DFT results

* HfO2 on SiO2/Si(001), Hf atom (bonded to 7 O at 2.07 to 2.30 Å; 4.0 Å into the amorphous HfO2 from the SiO2/HfO2 interface nearest the channel's upper face) in a stack: HSE06 ΔSCF (remark: atoms' shifts narrowly missed their lab check; one small model of the interface; a final state kept from drawing electrons into an empty level; the frozen core made Hf's shifts 21% too large in test molecules) Hf 4f binding energy shift relative to the average inside the amorphous HfO2 0.06 eV
* amorphous HfO2 on single-layer WS2, Hf atom (bonded to 7 O at 2.03 to 2.26 Å; 2.7 Å from the defect's centre; 4.8 Å into the amorphous HfO2 from the interface) at interstitial H (charge +1; 5.8 Å into the amorphous HfO2 from the interface) in a stack: HSE06 ΔSCF on HSE06+D3(BJ) geometries (remark: atoms' shifts narrowly missed their lab check; one small model of the interface; the frozen core made Hf's shifts 21% too large in test molecules) change in the same atom's Hf 4f binding energy on introducing the defect 0.40 eV